SiO2 (silicon dioxide) (Cm) was studied in DFT (LDA) (remark: doubtful: it includes the strain energy of another functional's geometry), where its energy of formation equals -3.0 eV/atom. In the lab, SiO2 (amorphous, glass) shows a formation enthalpy of -903.49 kJ/mol.